formula  system  theory  remark  ground-state-site segregation energy from an interstitial site in bulk MoSi<sub>2</sub> (negative if energetically favourable) [eV]
C11b-MoSi<sub>2</sub> (103)[010] STGB with interstitial F  areal solute density 1/0.99 nm⁻²  r²SCAN  not checked against measurements  -1.62
interstitial B at the coincidence interface of tetragonal MoSi2(110) with β-Si3N4(0001)  one solute atom per 0.53 nm², matched at 3:1 surface cells, rotated by 29.9°, Si3N4 strained by 3.1% and 2.8%  GGA-PBEsol  not checked against measurements; an idealized interface, with no sites tried inside the Si3N4  -3.16